Computed values

orthorhombic BaPtH4 (space group Immm) by OFR2 -> directional harmonic mean hole mass ⟨1/mh*⟩⁻¹ 0.597 m0
tetragonal BeMgSi2As4 (space group I-42m) by BEEF-vdW -> directional harmonic mean hole mass ⟨1/mh*⟩⁻¹ 0.191 m0, Hill-averaged shear modulus GH 40.09 GPa, Hill-averaged Young's modulus 99.93 GPa, elastic tensor component C11 103.1 GPa, elastic tensor component C12 46.89 GPa
Ba4MgSe5 (space group R-3m) by DFT-r2SCAN -> directional harmonic mean hole mass ⟨1/mh*⟩⁻¹ 0.678 m0
CdMg4SSe4 (space group Imm2) by DFT-r2SCAN (remark: doubtful) -> directional harmonic mean hole mass ⟨1/mh*⟩⁻¹ 0.672 m0
monoclinic TlMgAlI2Br4 (space group C2) by DFT-r2SCAN (remark: doubtful) -> directional harmonic mean hole mass ⟨1/mh*⟩⁻¹ 0.944 m0
monoclinic LaY2Tl3S3TeSe2 (space group Cm) by DFT-HSE06 -> directional harmonic mean hole mass ⟨1/mh*⟩⁻¹ 0.372 m0, ΔH_mix relative to La3Tl3S3TeSe2 (Cm) and Y3Tl3S3TeSe2 (Cm) 5.653 meV per atom
MgTiO3 (space group Cmcm) by TASK -> directional harmonic mean hole mass ⟨1/mh*⟩⁻¹ 0.806 m0
tetragonal CdGa2SiAs4 (space group I-42m) by DFT-r2SCAN -> directional harmonic mean hole mass ⟨1/mh*⟩⁻¹ 0.128 m0
VNO (space group I41md) by r²SCAN+rVV10 -> directional harmonic mean hole mass ⟨1/mh*⟩⁻¹ 0.412 m0
tetragonal CdZnSi2P4 (space group I-4) by DFT (LDA) -> directional harmonic mean hole mass ⟨1/mh*⟩⁻¹ 0.346 m0
orthorhombic Sn3MgO4 (space group Amm2) by rVV10 -> directional harmonic mean hole mass ⟨1/mh*⟩⁻¹ 0.978 m0, Hill-averaged shear modulus GH 20.22 GPa, Hill-averaged Young's modulus 50.59 GPa, νH 0.251
rhombohedral SrRuHgH6 (space group R3m) by DFT-PBEsol -> directional harmonic mean hole mass ⟨1/mh*⟩⁻¹ 3.395 m0, Hill-averaged shear modulus GH 20.26 GPa, Hill-averaged Young's modulus 52.37 GPa, elastic tensor component C11 108.0 GPa, elastic tensor component C12 34.10 GPa
cubic LiTiRuAs (space group F-43m) by DFT-r2SCAN -> directional harmonic mean hole mass ⟨1/mh*⟩⁻¹ 0.766 m0
tetragonal Na2LiInI4 (space group I4/mmm) by DFT-r2SCAN -> directional harmonic mean hole mass ⟨1/mh*⟩⁻¹ 0.249 m0
orthorhombic Cs2AuAs (space group Cmcm) by DFT (LDA) -> directional harmonic mean hole mass ⟨1/mh*⟩⁻¹ 0.810 m0
Cs4NaLi3Se4 (space group I-42m) by DFT-PBEsol -> directional harmonic mean hole mass ⟨1/mh*⟩⁻¹ 0.974 m0, Hill-averaged shear modulus GH 11.75 GPa, Hill-averaged Young's modulus 29.59 GPa, highest Gamma-point phonon wavenumber of the calculated cell 322.6 1/cm, ΔH_mix relative to CsNaSe (P4/nmm) and CsLiSe (P4/nmm) 11.15 meV per atom, νH 0.259